{"compound": "Cs1 Cu1 O2 Rb4 Se1", "space_group": "P4/mmm, #123", "method": "r2SCAN+SOC", "spin splitting ΔEVB [meV]": 0.00, "spin-splitting coefficient αVB [eV Å]": 0.00, "spin splitting ΔCB [meV]": 0.00, "linear spin-splitting coefficient of the conduction band [eV Å]": 0.00}
{"compound": "Al1 Hf1 Zr1", "space_group": "P6₃/mmc, #194", "method": "r2SCAN", "remark": "metallic, and in good metals electrons carry most of the heat", "κel at 300 K from the Wiedemann–Franz relation [W/(m·K)]": 15, "Pugh's ratio B/G": 1.79, "longitudinal wave speed cL [km s⁻¹]": 4.91, "S-wave velocity VS [km s⁻¹]": 2.78, "vm [km s⁻¹]": 3.09, "TD [K]": 338, "κph,min [W/(m·K)]": 0.79}
{"compound": "ZrCu2Cd", "space_group": "Fm-3m", "method": "r2SCAN", "remark": "metallic, and in good metals electrons carry most of the heat", "Pugh's ratio B/G": 2.20, "longitudinal wave speed cL [km s⁻¹]": 4.88, "S-wave velocity VS [km s⁻¹]": 2.60, "vm [km s⁻¹]": 2.90, "TD [K]": 343, "κph,min [W/(m·K)]": 0.88}
{"compound": "Au1 Bi4 Te7", "space_group": "P-3m1, #164", "method": "r2SCAN+rVV10", "Fermi-level density of states g(EF) in the presence of SOC [per eV per atom]": 0.57}
{"compound": "CoPd5P", "space_group": "P4/mmm", "method": "HSE06", "computed band gap [eV]": 0.0}
{"compound": "Ge2 Pd1 Y2", "space_group": "C2/m, #12", "method": "HSE06", "computed band gap [eV]": 0.0}
{"compound": "Ba2 In5 Zn3", "space_group": "Ibam, #72", "method": "r2SCAN", "average volume per atom [Å³/atom]": 26}
{"compound": "HfNbBi", "space_group": "C2/m", "method": "r2SCAN", "density of states at the Fermi level [per eV per atom]": 0.70}